With HSE, we obtain for Ni diffusing interstitially in gallium phosphide (GaP) (path: the lowest for long-range travel, charge 0) (remark: not checked against measurements) a diffusion energy barrier of 0.64 eV, an activation volume for migration (positive when the barrier increases with pressure) of -1.1 Å3, a rate of change of the diffusion barrier with equibiaxial tensile strain in the (001) plane, lowest value over orientations of 2 meV/%, a biaxial strain sensitivity of the activation energy for migration, (001) plane, tension positive, signed maximum over orientations of 17 meV/%, a (∂Em/∂ε)_min over orientations, uniaxial stress along [110], tension positive of -8 meV/% and a highest change in migration barrier per unit tensile strain over all orientations, uniaxial stress along [110] of 24 meV/%. With HSE06 on r2SCAN geometries, we obtain for an O atom (bonded to 4 In; 2.91 Å from the defect) at an O vacancy holding two H (charge 0; as two H on metals; the missing O was bonded to 3 In; nearest metals In at 1.8 Å, In at 2.3 Å, In at 2.4 Å, In at 3.1 Å and In at 3.3 Å) in non-crystalline In-Zn oxide of metal composition In:Zn = 5:1 (remark: such values missed their lab check; a learned potential made the glass) a ¹⁷O quadrupolar coupling constant C_Q of -3.03 MHz. Calculations on the O–S complex (O_As–S_As) in gallium arsenide (GaAs) (charge +1, spin 1/2, about Cs symmetry, nucleus: O with 3 Ga at 2.01 Å, part of the defect, 3.01 Å from the atom with the most spin) with HSE (remark: this charge is never the stable one) yield an oxygen-17 hyperfine interaction tensor eigenvalue closest to zero of -77.7 MHz, a ¹⁷O HFC principal value Aii (second largest in magnitude) of -77.9 MHz, a principal component of A(¹⁷O) with the largest absolute value of -98.5 MHz and a core correction A1c to the ¹⁷O Fermi-contact hyperfine coupling of 4.25 MHz. With HSE06 on r2SCAN geometries, we obtain for a Zn atom (bonded to 5 O; 2.53 Å from the defect) at interstitial H (charge +1; as a hydroxyl; nearest metals Zn at 2.5 Å, Zn at 2.6 Å, In at 2.8 Å, In at 2.8 Å and In at 3.2 Å) in amorphous 2:1:2 indium-gallium-zinc oxide (remark: such values missed their lab check; a learned potential made the glass; includes a lasting rearrangement of the glass) a QCC C_Q for Zn-67 of -13.5 MHz. With r2SCAN ΔSCF on r2SCAN+rVV10 geometries, we obtain for a Cl atom (bonded to W; Cl-W 2.27 Å; one of 2 alike) of intact adsorbed WCl5 on Mo(110), with half a layer of O in threefold hollows (2×1) (coverage 0.89 per nm²) (remark: its lab check passed, but had no case like this; partly dissociated, with a bond stretched by over 18%; at best metastable, as a reacted form is lower; may include a change of magnetic state) an EB(Cl 2p3/2) (EF = 0, calibrated to one experimental line) of 197.92 eV. With ωB97M-V//ωB97X-D3(BJ), we obtain for gaseous Cr(CO)4(OH2)⁻ (anion of: aquatetracarbonylchromium) a lowest-energy spin multiplicity of 2. Calculations on interstitial Cl in TiAl in P4/mmm (most stable site, Cl next to 1 Al and 4 Ti, host Al displaced off the lattice sites, Cl taken from Cl2 gas) with r2SCAN+rVV10 on rescaled r2SCAN geometries (remark: not checked against measurements; run without spin, though r2SCAN would give the crystal moments) yield a dissolution energy neglecting zero-point vibrations of 1.91 eV and a zero-point-corrected dissolution energy (zero-point term from r²SCAN) of 1.96 eV. With LAK on r2SCAN geometries, we obtain for crystalline InAlP2 (P-4m2) with 3.4×10²⁰ cm⁻³ of C impurities at 3.12% In-site occupancy (chemically ordered alloy, supercell of neutral dopants, lattice constants from undoped r2SCAN, m dopant site, SOC not included) (remark: not checked against measurements; another form is close in energy, and other methods may prefer it) a calculated mean energy of the 2nd-lowest spin-minority impurity band within the band gap above the VB edge of 2.18 eV, a calculated E_min − E_VBM of the second-lowest minority-spin in-gap impurity band of 1.94 eV, a calculated top edge of the second-lowest spin-minority impurity band in the band gap relative to the valence band maximum of 2.36 eV, a band filling of the second-lowest minority-channel impurity band inside the gap of 0.0 %, a carbon fraction of the 2nd-lowest minority-spin impurity band in the gap of 13 % and a contribution of the neighbors of C to the second-lowest minority-spin impurity band in the gap of 23 %. With HSE06 on r2SCAN geometries, we obtain for a Zn atom (bonded to 3 O; 3.34 Å from the defect) at an O vacancy (charge +2; the missing O was bonded to 2 In, 1 Ga and 1 Zn; nearest metals Zn at 2.2 Å, In at 2.3 Å, In at 2.3 Å, Ga at 2.9 Å and Ga at 3.2 Å) in amorphous 1:3:2 indium-gallium-zinc oxide (remark: such values missed their lab check; a learned potential made the glass) a QCC C_Q for Zn-67 of 47.0 MHz. Calculations on a Ga atom (bonded to 4 O; 2.98 Å from the defect) at an O vacancy (charge +2; the missing O was bonded to 3 Ga; nearest metals Ga at 1.6 Å, Ga at 2.3 Å, Ga at 3.0 Å, Ga at 3.2 Å and Ga at 3.3 Å) in amorphous 1:4:1 indium-gallium-zinc oxide with r²SCAN (remark: not checked against measurements; a learned potential made the glass; includes a lasting rearrangement of the glass; without the cell's charged background, about 0.2 eV higher per unit of positive charge; with the core hole its sign may differ) yield a ΔEB(Ga 1s, initial state) with respect to the pristine-film Ga average of -0.03 eV and an initial-state Ga 1s core-level shift (CLS) from the same atom's binding energy in the pristine structure of -0.02 eV. Calculations on a Cl atom (in Cl3Si; bonded to Si, and to Ti of the surface; one of 2 alike) of reacted SiCl4 (split into Cl3Si (on O and Ti) and Cl (on Ti)) on clean (101)-oriented anatase-type TiO2 surface (adsorbate coverage of 0.86 per nm²) with HSE06 ΔSCF on r2SCAN+rVV10 geometries (remark: its lab check passed, but had no case like this; other products may be lower) yield a binding energy Eb of the chlorine 2p3/2 level with respect to the vacuum level of the surface without adsorbates (calibrated to one measured line) of 205.67 eV. With r2SCAN+rVV10, we obtain for a shorted capacitor of monoclinic (P21/c) HfO2 (001) between Ru(0001) electrodes (8 cation planes thick, clamped to the polar phase's lattice, twofold axis a along the polar phase's long axis, hcp Ru strained to fit the film, abrupt single-domain model, at the wider of its two interfaces) (remark: not checked against measurements; the electrode is strained by up to 6.4%) a distance along the interface normal from the film's last cations to the 1st electrode layer of 2.81 Å, a Δz_buckling (first electrode layer) of 0.25 Å, an areal charge density σ of the nearer electrode half from Bader analysis of 0.50 e/nm², a ⟨q_Bader⟩ of the film's outermost O atoms of -1.23 e and a maximum protrusion of film oxygen beyond the film's outermost cations of 1.07 Å. With r²SCAN, we obtain for Cu at the Σ5 (310)[001] symmetric tilt grain boundary in bcc W (substitutional at W site, 3.15 solute atoms/nm²) a shortest copper-tungsten distance of 2.53 Å, a Bader-analysis charge state of the copper solute (negative = electrons gained) of -0.42 e and a solute-induced expansion normal to the boundary (relative to the clean boundary) of -0.13 Å. With r2SCAN+rVV10, we obtain for aniline adsorbed on GaN(0001), with H on three in four of the top Ga atoms (not dissociated, surface concentration 0.95E14 cm-2) (remark: the slab has an unscreened polarization field; a bond of the surface opens) an E_def(surface) of 0.49 eV, a molecular deformation energy on adsorption of 0.14 eV, an interaction energy between the deformed adsorbate and the deformed surface of -2.54 eV and a nonlocal correlation contribution to the adsorption energy (dispersion) of -0.48 eV. Calculations on a Si vacancy near the interface of nitrided SiO2 on the polar faces of 4H-SiC (3.2 Å into the 4H-SiC from interface 1, the Si face, (0001), of 4H-SiC against nitrided SiO2, at a site bonded to 4 C) with HSE (remark: one site in one model; the defect moves or rebonds away from this site; a broken-symmetry spin state; this method missed its lab check; includes rebonding) yield a mass-weighted atomic displacement on charge capture or emission, ΔQ (0/-2) of 10.6 amu^½ Å. With ωB97M-V//r2SCAN+rVV10, we obtain for the ligand transfer F* + HBr → Br* + HF, which hands Br to a top Hf atom (originally bonded to 6 F) on HfF4(100) (surface unit cell of 1.52 nm²) (remark: r2SCAN+rVV10 missed its lab check on barriers; a lower path may exist) an energy barrier from the adsorbed state of 0.68 eV, a transition-state energy relative to the separated reactants of 0.04 eV and a reverse activation energy from the adsorbed products of 0.30 eV.